First-principles data

RPBE on rescaled rev-vdW-DF2 geometries gives O at a subsurface interstitial site of W(110) (least strongly bound atom of the O adlayer (10.5 nm⁻², 6 per cell), lowest-energy site at a depth of 2.15 to 4.3 Å, other adatoms remaining on the surface) (remark: the same calculation in rev-vdW-DF2 missed its lab check on pure metals) a ΔE vs. O(ads) of 4.65 eV. RPBE on rescaled rev-vdW-DF2 geometries gives interstitial oxygen in the subsurface region of stepped Rh(211) (least strongly bound atom of the O adlayer (5.6 nm⁻², 4 per cell), lowest-energy site at a depth of 2.15 to 4.3 Å, other adatoms remaining on the surface) (remark: the same calculation in rev-vdW-DF2 missed its lab check on pure metals) a ΔE vs. O(ads) of 2.75 eV.